ωB97X-D3(BJ) run on gaseous Ni(PF3)2⁻, doublet, anion of: bis(trifluorophosphine)nickel finished: Ni–P interatomic distance (central atom to ligand) = 2.008 Å, P–Ni–P angle = 122 °